Simulation summary

triclinic lithium silver manganese bromide Li2AgMnBr6 (P1, No. 1)
functional: r2SCAN+U+rVV10
Ag 4d orbital occupancy per atom: 9.7
occupied Ag 4d band center relative to the Fermi level: -3.18 eV
Mn 3d orbital occupancy per atom: 5.2
occupied Mn 3d band center relative to the Fermi level: -3.76 eV
Br 4p orbital occupancy per atom: 5.6
occupied Br 4p band center relative to the Fermi level: -2.25 eV

Ba3Sn4 (P42/mnm)
functional: r2SCAN
Ba 5p orbital occupancy per atom: 6.0
centroid of the occupied Ba 5p PDOS (E_VBM = 0): -14.07 eV
Sn 5s orbital occupancy per atom: 1.6
centroid of the occupied Sn 5s PDOS (E_VBM = 0): -6.99 eV
Sn 5p orbital occupancy per atom: 3.3
centroid of the occupied Sn 5p PDOS (E_VBM = 0): -1.94 eV

type K Eu2Si2O7
functional: r2SCAN
Eu 5d orbital occupancy per atom: 1.1
centroid of the occupied Eu 5d PDOS (E_VBM = 0): -3.14 eV
Eu 4f orbital occupancy per atom: 6.2
centroid of the occupied Eu 4f PDOS (E_VBM = 0): -1.08 eV
Si 3p orbital occupancy per atom: 0.9
centroid of the occupied Si 3p PDOS (E_VBM = 0): -4.31 eV

tetragonal cesium rubidium iron chloride CsRb2FeCl5 (I4/mcm, No. 140)
functional: r2SCAN+U+rVV10
Cs 5p orbital occupancy per atom: 6.0
centroid of the occupied Cs 5p PDOS (E_VBM = 0): -6.99 eV
Rb 4p orbital occupancy per atom: 6.0
centroid of the occupied Rb 4p PDOS (E_VBM = 0): -9.58 eV
Fe 3d orbital occupancy per atom: 6.2
centroid of the occupied Fe 3d PDOS (E_VBM = 0): -3.62 eV

monoclinic Y6SbP2Se3 (C2/m, No. 12)
functional: r2SCAN
Y 4d orbital occupancy per atom: 2.1
Sb 5s orbital occupancy per atom: 1.5
occupied Sb 5s band center relative to the Fermi level: -9.94 eV
Sb 5p orbital occupancy per atom: 3.9
occupied Sb 5p band center relative to the Fermi level: -2.90 eV
P 3p orbital occupancy per atom: 4.0

monoclinic GeTa2Te4 (P2_1/c, No. 14)
functional: r2SCAN+rVV10
Ge 4s orbital occupancy per atom: 1.5
occupied Ge 4s band center relative to the Fermi level: -9.34 eV
Ge 4p orbital occupancy per atom: 2.7
Ta 5d orbital occupancy per atom: 4.1
occupied Ta 5d band center relative to the Fermi level: -2.95 eV
Te 5s orbital occupancy per atom: 1.8

Sr2Au3AlSn4 (P-4m2)
functional: r2SCAN
Sn 5p orbital occupancy per atom: 3.2
occupied Sn 5p band center relative to the Fermi level: -3.15 eV

La6As3P2O (C2/m)
functional: r2SCAN+rVV10
La 5d orbital occupancy per atom: 1.9
occupied La 5d band center relative to the Fermi level: -2.75 eV
La 4f orbital occupancy per atom: 0.2
occupied La 4f band center relative to the Fermi level: -1.96 eV
As 4s orbital occupancy per atom: 1.5
occupied As 4s band center relative to the Fermi level: -10.16 eV